First-principles data

Formula, Symmetry, System, Functional, Remark, Result
Be1 Mg2 S4 Zn1, P4̄2m, -, DFT (PBEsol), -, VRH shear modulus G 27.51 GPa; Young's modulus E in the Hill approximation 73.09 GPa; frequency of the highest optical mode at Γ in the computed cell 491.2 cm-1; ΔE_mix vs. P4̄3m BeZn₃S₄ and P4̄3m BeMg₃S₄ 8.177 meV/atom; Poisson's ratio (Hill) 0.329; longitudinal sound velocity v_l (polycrystalline) 6.327 km/s
Cd2 Cu1 Ga1 Se4, I4̄, "(110) biaxial strain, ε_∥ = -3.6%, ε_⊥ = 0", DFT (PBEsol), -, "energy relative to the unstrained structure 29.40 meV/atom; average in-plane normal stress (+ tensile, − compressive) -5.726 GPa"
SnTaNbO6, Cm, +0.5% biaxial strain in the (001) plane, hybrid DFT (HSE06), without LO-TO splitting, highest Γ-point phonon frequency 889 cm-1
NbSi, Pm-3m, -, MACE-MPA-0 (machine-learned potential), -, formation energy per atom -0.24 eV/atom
Mg1 N2 Zr1, R3̄m, 10 GPa, rSCAN, -, calculated E_g 1.32 eV
Ba1 Nb2 O8 Ti1, P3̄m1, uniaxial strain ε = -3% along [112̄0], DFT (PBEsol), -, lowest ω_opt(Γ) (< 0 if imaginary) -47.98 cm-1; direction-averaged optical dielectric constant 4.256; direction-averaged n(0) 2.063
Li1 Na1 Se3 Zr1, C2/m, -0.8% (001) biaxial strain, BLYP, -, calculated E_g 1.09 eV
Cu2 Ga2 Sc1 Y1, P3̄m1, -, DFT (r2SCAN), -, average volume per atom 17.8 Å³ per atom
Cd1 In4 S1 Sb4, R3m, -, DFT (PBEsol), -, "elastic modulus C44 17.15 GPa; Poisson's ratio (Hill) 0.306; longitudinal sound velocity v_l (polycrystalline) 3.555 km/s; speed of sound (shear waves, polycrystal) 1.881 km/s; Debye temperature derived from elastic moduli 195.6 K"
Ge1 O8 Si1 Zn4, F4̄3m, -, TASK, -, hole effective mass m_h* harmonically averaged over directions 1.226 m_0
Ba1 Bi1 Cu1 Se3, P2₁/m, -, DFT (PBEsol), -, average volume per atom 27.2 Å³ per atom
Ge1 Pt1 Zr1, F4̄3m, -, DFT (PBEsol), -, ε_s 20.8
Ag2 I6 Pd1, P3̄1m, -, WC, -, "elastic modulus C44 6.74 GPa; Poisson's ratio (Hill) 0.429; longitudinal sound velocity v_l (polycrystalline) 2.915 km/s; speed of sound (shear waves, polycrystal) 1.024 km/s; Debye temperature derived from elastic moduli 110.6 K"
Bi2 Te5, Fdd2, -, hybrid DFT (HSE06), -, calculated E_g 0.65 eV
Co1 In1 Si1, P2₁/m, "(010) biaxial strain, ε_∥ = +3%, ε_⊥ = 0", DFT (PBEsol), -, calculated E_g 0.00 eV
Ga1 Sc2 Zn1, Fm3̄m, -, HSEsol, -, average volume per atom 18.1 Å³ per atom